LC-ωPBE-D3(BJ)/SMD//B3LYP-D4 with no outer waters predicts that the aqueous conversion of [Zr(C9H6NO)(OH)(H2O)4]²⁺ (distorted pentagonal bipyramidal, singlet, ligand bound by 1 phenolic O and 1 ring N) to [Zr(C9H7NO)(OH)2(H2O)5]²⁺ (dodecahedral, singlet, ligand bound by 1 phenolic O, protonated at ring N) (balanced by liquid water; ligand, in any protonation state: 8-hydroxyquinolinate) (remark: not checked against measurements) has a standard Gibbs free energy change at 25 °C of 27.5 kJ mol⁻¹. rev-vdW-DF2 predicts that the transfer of one O atom from adsorbed CH₃C(O)₂CHC(CH₃)O to the Rh(100) surface to leave adsorbed acetylacetonate (acac: acetylacetonate) has a C-O bond length in the transition state (breaking bond) of 1.96 Å, an absolute value of the transition-state imaginary frequency, frozen slab of 233 cm-1, a q_Bader(ads) at the TS of -1.30 e and a ZPE correction to the forward barrier of -0.03 eV. DFT-HSE06 predicts that interstitial O in non-crystalline In-Ga oxide of metal ratio In:Ga = 3:1 (site average) (remark: a learned potential made the glass; not checked against measurements; it may sooner change its charge at most sites; a lower hop is often missed) has a lowest single-hop barrier (charge 0, the O-O bond passes to another pair of O) of 1.45 eV. DFT-r2SCAN gives a Zn atom (bonded to 4 O; 3.11 Å from the defect) at interstitial H (charge -1; as H on metal; nearest metals Ga at 1.6 Å, Zn at 2.2 Å, Ga at 2.5 Å, Zn at 2.9 Å and Zn at 3.0 Å) in amorphous ternary oxide containing gallium and zinc in a mole ratio of 1 to 1 (remark: not checked against measurements; a learned potential made the glass; usually not the lowest form at this charge; without the cell's charged background, about 0.2 eV higher per unit of positive charge; with the core hole its sign may differ) a Zn 1s binding energy shift in the initial-state approximation, relative to the Zn mean in the pristine film of 0.14 eV and a Zn 1s BE shift (initial state only, same atom, defective minus pristine) of 0.25 eV. r2SCAN+rVV10 gives the reaction La-O + H2 → La-H + H-O of one molecule with one La-O bond in amorphous LaAlO3 (at one 2.5 Å bond picked as typical, with the attacked La bonded to 8 O, and the leaving O to 1 Al and 3 La at angles of 92°, 98° and 104° to the bond, in the product) (remark: a learned potential made the glass; other bonds change too) a distance between the attacked La and the leaving O of 3.60 Å, a distance between the attacked La and the attacking H of the molecule of 2.54 Å, a distance between the attacking H of the molecule and the transferred H of 3.56 Å and a leaving O–transferred H separation of 1.01 Å. binary-encounter-Bethe (BEB) theory on G0W0 levels//ωB97X-D3(BJ) gives gaseous BMe(NMe2)2 (name: bis(dimethylamino)(methyl)borane) (remark: this method missed its lab check) a maximum total electron ionization cross section σ_max of 22.5 Å². HISS predicts that the germanium-carbon pair (Ge_Si–C_Si) in beta-Si₃N₄ in P6₃/m, No. 176 (overall spin moment 1 μB when the defect charge is +1, 0 μB when it is 0, metastable arrangement when it is 0) (remark: such values missed their lab check) has a vertical emission energy for radiative capture of an electron by the defect in charge state +1 of 3.85 eV and an E_abs for hole photoemission to the valence band from q = +1 (vertical) of 2.77 eV. HSE06-D3(BJ) on r2SCAN+rVV10 geometries gives one chlorine atom on free-standing monolayer hexagonal BN with a Stone–Wales defect (final site on arrival from beneath the relaxed defect, whose faces are inequivalent and one called upper) (remark: bonds of the sheet break open; new bonds form within the sheet; the atom heals the defect) a net magnetic moment of 1 μB and a calculated Γ-point energy gap E_g in a supercell with 72 sheet atoms of 1.72 eV. HISS predicts that C_i near SiO₂ on polar-face 4H-SiC (model 3) (0.9 Å into the amorphous SiO2 from interface 1, the Si face, (0001), of 4H-SiC against SiO2, bonded to 1 C + 1 H at charge +2, bonded to 1 C + 1 H + 1 Si at charge -2) (remark: one site in one model; one charge is only metastable; the defect moves or rebonds away from this site; the same calculation in HSE06 missed its lab check) has an E_t − E_v (0/-1), 4H-SiC of 3.93 eV and an E_t − E_v (-1/-2), 4H-SiC of 4.44 eV. harmonic transition-state theory on rev-vdW-DF2 predicts that MoF₆* dissociation into MoF₅* and F* on Si-terminated Mo₃Si(110) with 14.8 preadsorbed H atoms per nm² (lateral cell area: 1.35 nm²) (remark: this method missed its lab check on clean surfaces' barriers; may be too fast, as any rise to the separated fragments isn't counted) has a log10 k_f(200 °C) in s⁻¹ of 8.8, a log10 k_f(300 °C) in s⁻¹ of 9.5 and a log10 k_f(400 °C) in s⁻¹ of 9.9. r2SCAN+rVV10 gives ZB AlN containing 4.17% magnesium and 4.17% germanium (cation basis) (relaxed lattice parameters and positions (zero stress), one Al₄₄Mg₂Ge₂N₄₈ SQS, no configurational averaging) a mean Bader charge on Al atoms of 2.49 e, a mean Bader charge on Ge atoms of 2.04 e, a mean Bader charge on Mg atoms of 1.69 e and a mean Bader charge on N atoms of -2.44 e. r2SCAN with a full core hole predicts that an O atom (neighbours In at 2.06 Å (which has 5 O), In at 2.15 Å (6 O), In at 2.20 Å (6 O), In at 2.36 Å (6 O)) in amorphous ternary oxide containing indium and gallium in a mole ratio of 2 to 1 (non-defective cell, melt-quench realization 3, spectrum broadened by 1 eV, photon energies calibrated using the experimental ZnO peak) (remark: not checked against measurements; a learned potential made the glass) has an O K-edge absorption cross section at the 1st of 3 peaks of 1.03 Mb, an O K-edge absorption cross section at the 2nd of 3 peaks of 0.66 Mb and an O K-edge absorption cross section at the 3rd of 3 peaks of 0.85 Mb. HSE06 (partly with r2SCAN force constants) + T-matrix gives oxygen at a substitutional site (O_Si) in c-Si (neutral charge state, relaxed off-site O, interstitial-vacancy-like configuration) (remark: not checked against measurements; from a small supercell, whose images affect the defect strongly) a lowest resonant phonon-scattering frequency, sharp or broad, from the scattering phase shifts of 2.1 THz. optB86b-vdW on r2SCAN geometries predicts that Cd on Si's site in MoSi2 in I4/mmm (rich limits set by the pure elements or spontaneous vacancies, ignoring other compounds) (remark: not checked against measurements; may not be converged with the cell's size) has a heat of solution of bulk cadmium at the Mo-rich limit of 1.82 eV and a heat of solution of bulk cadmium at the Si-rich limit of 2.51 eV. r2SCAN+rVV10 predicts that a loss peak (mostly the O-H stretch of weakly hydrogen-bonded OH bonded to Ga and In) in the infrared difference spectrum (after less before, reacting groups only, field normal to the surface, 20 cm-1 line width) of the step O-Si(SiCl3)Cl2* + H2O → O-Si(SiCl3)Cl(OH)* + HCl (earlier: Si2Cl6 binds at O-H and loses Cl as HCl; SiCl3 = trichlorosilyl) on amorphous InGaZnO4 with 6.9 OH per nm² (1.2 nm² cell) (remark: not checked against measurements; one small patch, and a learned potential made the glass; the product may have lower forms) has an equivalent single-line IR intensity of the bleach (peak-height basis, per cell) of 30 km/mol. HSE06 ΔSCF on r2SCAN geometries predicts that a mercury dopant on a gallium site (Hg_Ga) in α-GaN (charge -1, atom: N with 3 Ga at 1.89 to 1.90 Å and 1 Hg at 2.23 Å, 2.2 Å from the defect) (remark: such values missed their lab check) has a N 1s binding energy shift with respect to the pristine bulk of -1.02 eV. PBEsol ΔSCF on r2SCAN+rVV10 geometries gives a C atom (bonded to 2 N and C; one of 2 alike) of intact adsorbed bis(N,N'-diisopropylacetamidinato)magnesium on hydroxylated α-cristobalite SiO₂(101) (single silanols, 4.9 OH/nm²) (surface coverage 0.61 nm⁻²) (remark: not checked against measurements; at best metastable, as a reacted form is lower) a core-level C 1s binding-energy shift (relative to C bonded to 2 N and C in gaseous Mg(iPr-amd)2) of 0.15 eV. DFT-HSE06 gives a nitrogen dangling bond with three Al neighbours plus an added F atom, near the interface of an Al₂O₃ on Al₀.₂₅Ga₀.₇₅N(0001) stack (Al₂O₃/Al₀.₂₅Ga₀.₇₅N interface 2, nitrogen-polar (000-1) orientation of the Al₀.₂₅Ga₀.₇₅N, 1.3 Å into the Al₀.₂₅Ga₀.₇₅N) (remark: one site in one model) a net spin polarization N↑ − N↓ in charge state 0 of 0.00 μB, a nearest-neighbor distance of the F atom, to N, charge state 0 of 1.456 Å and an IAO charge on the fluorine atom (q = 0) of -0.21 e. RPBE//rev-vdW-DF2 predicts that the dissociation of SiH₃CH₃* into CH₃* and SiH₃* on the Si-terminated TaSi₂(10-12) slab precovered by N(CH₃)₂ at 3.9 per nm² (lateral cell area: 1.53 nm²) (remark: an adsorbed state may be short-lived; the layer rearranges into a higher form than its reference, and a lower one may exist; only an estimate, as no saddle converged; the reactant is unbound in this method, so this means little) has a barrier height from the adsorbed reactant to the transition state of 3.44 eV. rev-vdW-DF2//r2SCAN+rVV10 predicts that the reaction CuCl(TMEDA)* + H* (on O) → Cu vacancy holding 1 H + CuCl(TMEDA)(g) (TMEDA = tetramethylethylenediamine) at a top Cu atom (originally bonded to 1 O) on bare Cu₂O(111) surface (A = 1.24 nm² per surface cell) (remark: not checked against measurements; another spin state is close in energy; its electronic state is in doubt) has a desorption energy of the etching product of 2.77 eV. optB88-vdW//rev-vdW-DF2 gives CH₃CH(CH₃)N on Al/Cu-terminated η2-CuAl(001) (axis setting b < c < a) (remark: the same calculation in rev-vdW-DF2 missed its lab check) an E_form (ref. CH₄(g), NH₃(g), H₂(g)) of 1.42 eV. transition-state theory with Eckart tunneling on ωB97M-V//ωB97X-D3(BJ) gives the gas-phase ligand exchange via proton transfer Ga(CH₃)₃ + CH₃C(O)OH → Ga(CH₃C(O)O)(CH₃)₂ + CH₄ (remark: this method missed its lab check on rates; overstated, as the saddle lies below the reactants) a common logarithm of the high-pressure limiting rate coefficient in cm³ molecule⁻¹ s⁻¹ at 100 °C of -11.4, a common logarithm of the high-pressure limiting rate coefficient in cm³ molecule⁻¹ s⁻¹ at 200 °C of -12.1, a common logarithm of the high-pressure limiting rate coefficient in cm³ molecule⁻¹ s⁻¹ at 300 °C of -12.5 and a common logarithm of the high-pressure limiting rate coefficient in cm³ molecule⁻¹ s⁻¹ at 400 °C of -12.8. DFT-HSE06 predicts that a rhodium dopant on a hafnium site (Rh_Hf) in ordered Hf₀.₅Zr₀.₅O₂ in Pc, No. 7 (polar orthorhombic phase, Hf and Zr in alternate (001) planes, charge +1, spin 1, about C1 symmetry, nucleus: O with 1 Rh at 1.80 Å, 1 Hf at 2.48 Å and 1 Zr at 2.51 Å, 1.8 Å from the atom with the most spin) has a ¹⁷O HFC principal value A_ii (lowest in magnitude) of 25.4 MHz, a ¹⁷O principal hyperfine coupling constant (middle by magnitude) of -26.4 MHz, a principal component of A(¹⁷O) with the largest absolute value of -73.2 MHz and a core correction A_1c to the ¹⁷O Fermi-contact hyperfine coupling of 43.4 MHz. binary-encounter-Bethe (BEB) theory on Hartree-Fock orbitals with an ωB97M-V threshold gives gaseous TeCl(NHMe) (name: chloro(methylamido)tellurium) (remark: this method missed its lab check) a maximum total electron ionization cross section σ_max of 13.0 Å².